Compound  Space group  System  Functional  Remark  top zone-centre optical mode [cm^-1]  observed
tetragonal TaPb$_{2}$O$_{4}$  I4/mmm  P = 2 GPa  optB88-vdW  without LO-TO splitting  583  -
tetragonal ordered W$_{0.5}$Mo$_{0.5}$Pt  P4/mmm  -  PBEsol  without LO-TO splitting  195  -
tetragonal Cu$_{2}$TiSb  P4/mmm  -  HSE06  without LO-TO splitting  293  -
GeSi6C  P3m1  -  SG4  without LO-TO splitting  631  -
tetragonal Ga$_{2}$ScLa  P4/mmm  -  PET-MAD-S 1.6 (machine-learned potential)  without LO-TO splitting  188  -
trigonal Ag$_{2}$ZrLaSb$_{2}$  P-3m1  -  SevenNet-0 (machine-learned potential)  without LO-TO splitting  156  -
trigonal Ni$_{3}$Pt$_{5}$Ir  P31m  -  r²SCAN  without LO-TO splitting  259  -
orthorhombic CSi$_{7}$  Amm2  -  r²SCAN  without LO-TO splitting  630  -
tetragonal AgLaN  P4/nmm  -  PBEsol  without LO-TO splitting  422  -
tetragonal Al$_{3}$Ru$_{2}$  I4/mmm  under uniaxial strain of +1% in the [100] direction  PET-OMat-S (machine-learned potential)  without LO-TO splitting  387  -
tetragonal Zn$_{3}$La$_{2}$Ca  P4/mmm  -  PBEsol  without LO-TO splitting  169  -
orthorhombic MoMg$_{3}$P$_{4}$  Pmn2$_{1}$  uniaxial ε_[100] = +1%, ε$_{⊥}$ = 0  PET-OMAD-S (machine-learned potential)  without LO-TO splitting  420  -
Mg2Cd4S3Se3  Cm  -  r²SCAN  without LO-TO splitting  293  -
trigonal In$_{3}$Au$_{2}$  P-3m1  -  PBEsol  without LO-TO splitting  136  -
monoclinic Hg$_{2}$CdMgTe$_{4}$  Pm  -  PET-MAD-S 1.6 (machine-learned potential)  without LO-TO splitting  249  -
trigonal Cu$_{2}$LaMgP$_{2}$  P-3m1  -  r²SCAN  without LO-TO splitting  309  -
Zn5SeTe4  Imm2  -  Stillinger-Weber (force field)  without LO-TO splitting  306  -
rhombohedral Al$_{3}$GaInP$_{5}$  R3m  -  PBEsol  without LO-TO splitting  460  -
trigonal VRuZr$_{2}$N$_{4}$  P3m1  -  MACE-MPA-0 (machine-learned potential)  without LO-TO splitting  565  -
MgTe  F-43m  -  PBEsol  without LO-TO splitting  238  MgTe (phase not stated): zone-centre TO phonon 235 cm⁻¹ (300 K, Raman spectroscopy)
hexagonal ScFrS$_{2}$  P6$_{3}$/mmc  cell parameters taken from FrScSe$_{2}$  PET-MAD-S 1.6 (machine-learned potential)  without LO-TO splitting  308  -
tetragonal Zn$_{2}$Mg$_{2}$SeTe$_{3}$  P-4m2  -  vdW-DF  without LO-TO splitting  294  -
rhombohedral NbS$_{2}$H  R3m  -  rev-vdW-DF2  without LO-TO splitting  1424  -
orthorhombic HgBaSe$_{2}$  Amm2  -  r²SCAN  without LO-TO splitting  236  -